When O on P's site next to S on P's site in zinc-blende GaP in F-43m (charge +1, spin 1/2, about Cs symmetry, nucleus: P with 4 Ga at 2.35 to 2.37 Å, 2.37 Å from the atom with the most spin, mean of 2 alike) is calculated with PBEsol on HSE06 geometries (remark: this charge is never the stable one), the spin density integrated over the atom's Voronoi cell is 0.076 electrons. When La on Hf's site next to La on Hf's site in monoclinic HfO2 in P21/c (charge -1, spin 1/2, about C1 symmetry, nucleus: Hf with 7 O at 2.05 to 2.24 Å, 2.15 Å from the atom with the most spin) is calculated with r2SCAN on HSE06 geometries (remark: this charge is never the stable one), the spin density integrated over the atom's Voronoi cell is -0.013 electrons. We ran r2SCAN on HSE06 geometries on a Ga substitutional complexed with a Co interstitial in Si (silicon) (charge 0, spin 1, about C3v symmetry, nucleus: Si with 4 Si at 2.35 to 2.36 Å, 4.49 Å from the atom with the most spin, mean of 6 alike) and found that its spin density integrated over the atom's Voronoi cell is 0.010 electrons. We ran r2SCAN on HSE06 geometries on Rh on Sn's site in rutile SnO2 in P42/mnm (charge +1, spin 1, about D2h symmetry, nucleus: Sn with 6 O at 2.05 to 2.13 Å, 3.73 Å from the atom with the most spin, mean of 4 alike) and found that its spin density integrated over the atom's Voronoi cell is -0.001 electrons. When Tc substituting for Si in beta-silicon nitride in P63/m (charge +2, spin 1/2, about Cs symmetry, nucleus: Si with 4 N at 1.70 to 1.81 Å, 3.09 Å from the atom with the most spin, mean of 2 alike) is calculated with PBEsol on HSE06 geometries, the spin density integrated over the atom's Voronoi cell is 0.009 electrons. When B substituting for Si complexed with F substituting for C in 4H-silicon carbide (4H polytype, charge +1, spin 1/2, on the hexagonal site of Si and the quasi-cubic site of C, about C1 symmetry, nucleus: C with 4 Si at 1.88 to 1.89 Å, 4.59 Å from the atom with the most spin) is calculated with r2SCAN on HSE06 geometries (remark: this charge is never the stable one), the spin density integrated over the atom's Voronoi cell is 0.015 electrons. We ran r2SCAN on HSE06 geometries on Co on Hf's site in HfSiO4 in I41/amd (charge -1, spin 2, about C2v symmetry, nucleus: Hf with 8 O at 2.10 to 2.28 Å, 3.49 Å from the atom with the most spin, mean of 2 alike) and found that its spin density integrated over the atom's Voronoi cell is 0.002 electrons. When O on As's site next to Se on As's site in zinc-blende GaAs in F-43m (charge +1, spin 1/2, about Cs symmetry, nucleus: As with 4 Ga at 2.43 to 2.46 Å, 6.32 Å from the atom with the most spin) is calculated with DD-PBE0 on HSE06 geometries (remark: this charge is never the stable one), the spin density integrated over the atom's Voronoi cell is 0.013 electrons. We ran r2SCAN on HSE06 geometries on Al substituting for Si complexed with a N-on-O antisite in sinoite (disilicon dinitride oxide) (charge 0, spin 1, about C1 symmetry, nucleus: N with 2 Si at 1.69 Å and 1 Al at 1.79 Å, 2.89 Å from the atom with the most spin, mean of 2 alike) and found that its spin density integrated over the atom's Voronoi cell is 0.068 electrons. When F substituting for O complexed with Ga substituting for Zr in monoclinic zirconia in P21/c (charge +1, spin 1/2, on the O site with 3 Zr at a mean 2.09 Å, about C1 symmetry, nucleus: Ga with 5 O at 1.90 to 2.12 Å, part of the defect, 2.12 Å from the atom with the most spin) is calculated with DFT-HSE06 (remark: a lower, rearranged state exists), the spin density integrated over the atom's Voronoi cell is -0.008 electrons, the local s-channel spin population (PAW-sphere projection) is -0.003 electrons, the atomic p spin population ρ_p (PAW sphere) is -0.006 electrons and the atomic d spin population ρ_d (PAW sphere) is -0.001 electrons. We ran PBEsol on HSE06 geometries on N substituting for O complexed with Y substituting for Zr in HfZrO4 (HZO) in Pc (polar orthorhombic phase, Hf and Zr in alternate (001) planes, charge +3, spin 1/2, on the O site with 1 Hf and 2 Zr at a mean 2.11 Å, about C1 symmetry, nucleus: Hf with 6 O at 1.98 to 2.24 Å and 1 N at 2.25 Å, 2.25 Å from the atom with the most spin) and found that its spin density integrated over the atom's Voronoi cell is 0.021 electrons. We ran r2SCAN on HSE06 geometries on Be on C's site next to Sn on C's site in C in Fd-3m (charge +1, spin 1/2, about Cs symmetry, nucleus: C with 4 C at 1.50 to 1.55 Å, 1.5 Å from the atom with the most spin, mean of 2 alike) and found that its spin density integrated over the atom's Voronoi cell is 0.003 electrons.